DFT results

crystal; system; method; remark; result
polar Pca2₁ phase of HfO₂ with 6.25 cat.% Al and F on 3.12% of anion sites; zero stress, one Hf₃₀Al₂O₆₂F₂ SQS supercell, best unconstrained minimum-energy path found for switching 32 f.u.; r2SCAN meta-GGA; not checked against measurements; switching barrier 60.8 meV per formula unit
wurtzite GaN with La on 8.33% of the cation sites; (0001) film at -1% biaxial strain, one quasi-random Ga44La4N48 cell, lowest unconstrained path found for polarization reversal in 48 formula units; DFT (PBEsol); not checked against measurements; switching barrier 82.7 meV per formula unit
oxygen-deficient ferroelectric o-phase HfO₂ (Pca2_1), uncompensated, O-site vacancy fraction 1.56%; (001) film at +2% biaxial strain, Hf32O63 cell, uniform polarization reversal with oxygen crossing the cation planes, through Pbcm; r2SCAN meta-GGA; not checked against measurements; "switching barrier 178.4 meV per formula unit; energy of the reversed state relative to the start, with the dopants left in place -0.1 meV per formula unit; spontaneous polarization (half the charge switched along c) 72.0 μC/cm²"
lanthanum-doped Hf₀.₅Zr₀.₅O₂ in the polar Pca2_1 phase, La on 6.25% of cation sites with compensating V_O on 1.56% of O sites; (111) film under -3% biaxial strain, one quasirandom Hf₁₅Zr₁₅La₂O₆₃ supercell, lowest of the unconstrained polarization-reversal paths found, 32 f.u. reversed; HSE06 on r²SCAN+rVV10 geometries; not checked against measurements; switching barrier 33.7 meV per formula unit
wz-GaN with a cation-site Y concentration of 33.3%; (0001) film, -2% biaxial strain, Ga₃₂Y₁₆N₄₈ SQS cell, homogeneous polarization switching via the h-BN-like structure; DFT-LDA; not checked against measurements; "switching barrier 403.9 meV per formula unit; energy of the reversed state relative to the start, with the dopants left in place 1.3 meV per formula unit"
wz-Al₀.₆₇Sc₀.₃₃N with a cation-site La concentration of 16.7%; no applied stress, one quasirandom Al₂₄Sc₁₆La₈N₄₈ supercell, single-domain homogeneous reversal by way of the h-BN-type structure; r2SCAN meta-GGA; not checked against measurements; "switching barrier 157.2 meV per formula unit; energy of the reversed state relative to the start, with the dopants left in place 2.7 meV per formula unit; spontaneous polarization (half the charge switched along c) 96.1 μC/cm²"
wz-AlN with a cation-site B concentration of 16.7%; (0001) film, -3% biaxial strain, Al₄₀B₈N₄₈ SQS cell, homogeneous polarization switching via the h-BN-like structure; DFT (PBEsol); not checked against measurements; "switching barrier 471.7 meV per formula unit; energy of the reversed state relative to the start, with the dopants left in place 1.1 meV per formula unit"
beryllium-doped HfO₂ in the polar Pca2_1 phase, Be on 6.25% of cation sites with compensating V_O on 3.12% of O sites; zero stress, one Hf₃₀Be₂O₆₂ SQS supercell, best unconstrained minimum-energy path found for switching 32 f.u.; r²SCAN+rVV10; not checked against measurements; switching barrier 41.4 meV per formula unit
Na/Sc co-substituted wurtzite ZnO with cation-site fractions of 4.17% Na and 4.17% Sc; zero stress, one Zn₄₄Na₂Sc₂O₄₈ SQS supercell, best unconstrained minimum-energy path found for switching 48 f.u.; DFT (PBEsol); not checked against measurements; switching barrier 55.2 meV per formula unit
titanium-doped Hf₀.₅Zr₀.₅O₂ in the polar Pca2_1 phase, Ti on 6.25% of cation sites; (001) film under -2% biaxial strain, one quasirandom Hf₁₅Zr₁₅Ti₂O₆₄ supercell, lowest of the unconstrained polarization-reversal paths found, 32 f.u. reversed; DFT (PBEsol); "not checked against measurements; the path passes a structure below both polar states"; switching barrier 27.4 meV per formula unit
wz-AlN with a cation-site La concentration of 8.33%; (0001) film under -1% biaxial strain, one quasirandom Al₄₄La₄N₄₈ supercell, lowest of the unconstrained polarization-reversal paths found, 48 f.u. reversed; r²SCAN+rVV10; not checked against measurements; switching barrier 54.5 meV per formula unit
polar orthorhombic (Pca21) HfO2 with Al on 6.25% of the cation sites, Sc on 6.25% of the cation sites and compensating vacancies on 3.12% of the O sites; stress-free, one quasi-random Hf28Al2Sc2O62 cell, uniform polarization reversal with oxygen crossing the cation planes, through Pbcm; r²SCAN+rVV10; not checked against measurements; "switching barrier 178.9 meV per formula unit; energy of the reversed state relative to the start, with the dopants left in place 31.8 meV per formula unit; spontaneous polarization (half the charge switched along c) 77.3 μC/cm²"
Pca2_1 HfO₂:(Y,Ti) with 6.25% Y and 3.12% Ti on the cation sublattice and 1.56% charge-compensating V_O on the O sublattice; zero stress, one Hf₂₉Y₂TiO₆₃ SQS supercell, best unconstrained minimum-energy path found for switching 32 f.u.; DFT-LDA; not checked against measurements; switching barrier 27.5 meV per formula unit
ZrO₂ in the polar orthorhombic Pca2_1 phase; (001)-oriented film under +1% epitaxial (biaxial) strain, coherent switching by the shift-across (SA) path through Pbcm; r²SCAN+rVV10; not checked against measurements; "switching barrier 133.8 meV per formula unit; spontaneous polarization (half the charge switched along c) 67.9 μC/cm²"
HfO₂ in the polar orthorhombic Pca2_1 phase; (001) thin film, -3% biaxial misfit strain, collective polarization reversal passing through the tetragonal structure; r²SCAN+rVV10; not checked against measurements; "switching barrier 93.1 meV per formula unit; spontaneous polarization (half the charge switched along c) 63.7 μC/cm²"
B/Y co-substituted wurtzite AlN with cation-site fractions of 12.5% B and 12.5% Y; no applied stress, one quasirandom Al₃₆B₆Y₆N₄₈ supercell, single-domain homogeneous reversal by way of the h-BN-type structure; r²SCAN+rVV10; not checked against measurements; "switching barrier 277.4 meV per formula unit; energy of the reversed state relative to the start, with the dopants left in place -18.1 meV per formula unit"
Sr/Sn co-substituted wurtzite AlN with cation-site fractions of 4.17% Sr and 4.17% Sn; no applied stress, one quasirandom Al₄₄Sr₂Sn₂N₄₈ supercell, single-domain homogeneous reversal by way of the h-BN-type structure; DFT-LDA; not checked against measurements; "switching barrier 232.0 meV per formula unit; energy of the reversed state relative to the start, with the dopants left in place 7.6 meV per formula unit; spontaneous polarization (half the charge switched along c) 131.4 μC/cm²"
wurtzite Al0.75Sc0.25N with B on 8.33% of the cation sites; (0001) film at -2% biaxial strain, one quasi-random Al32Sc12B4N48 cell, uniform polarization reversal through the layered hexagonal structure; r2SCAN meta-GGA; not checked against measurements; "switching barrier 304.6 meV per formula unit; energy of the reversed state relative to the start, with the dopants left in place 2.2 meV per formula unit"
polar Pca2₁ phase of ZrO₂ with 3.12 cat.% Gd and 3.12 cat.% Nb; fully relaxed at zero stress, one Zr₃₀GdNbO₆₄ special quasirandom structure, uniform switching path that exchanges the polar and spacer layers; r²SCAN+rVV10; "not checked against measurements; the band's highest image may be no saddle; another path to the same state is lower"; switching barrier 102.0 meV per formula unit
wurtzite AlN with Sc on 50% of the cation sites, with the dopants filling adjacent basal planes in turn; stress-free, Al24Sc24N48 cell, lowest unconstrained path found for polarization reversal in 48 formula units; HSE06 on r²SCAN+rVV10 geometries; "not checked against measurements; the path passes a structure below both polar states; its saddle is one of uniform reversal"; switching barrier 36.8 meV per formula unit
polar orthorhombic (Pca21) HfO2 with Ti on 6.25% of the cation sites; (111) film at -3% biaxial strain, one quasi-random Hf30Ti2O64 cell, uniform polarization reversal with the polar and spacer layers swapping roles; r2SCAN meta-GGA; not checked against measurements; "switching barrier 32.9 meV per formula unit; energy of the reversed state relative to the start, with the dopants left in place 0.0 meV per formula unit; spontaneous polarization (half the charge switched along c) 59.0 μC/cm²"
titanium-doped ZrO₂ in the polar Pca2_1 phase, Ti on 6.25% of cation sites; biaxially strained (-1%) (111) film, single Zr₃₀Ti₂O₆₄ SQS, coherent polarization reversal by exchange of the polar and nonpolar spacer layers; HSE06 on r²SCAN+rVV10 geometries; not checked against measurements; switching barrier 34.2 meV per formula unit
wurtzite GaN with In on 33.3% of the cation sites; stress-free, one quasi-random Ga32In16N48 cell, lowest unconstrained path found for polarization reversal in 48 formula units; DFT (PBEsol); not checked against measurements; switching barrier 105.4 meV per formula unit
polar orthorhombic (Pca2_1) Hf₀.₅Zr₀.₅O₂, W on 6.25% of cation sites, compensating cation vacancies on 3.12% of cation sites; zero stress, one Zr₁₅Hf₁₄W₂O₆₄ SQS supercell, best unconstrained minimum-energy path found for switching 32 f.u.; HSE06 on r²SCAN+rVV10 geometries; not checked against measurements; switching barrier 27.9 meV per formula unit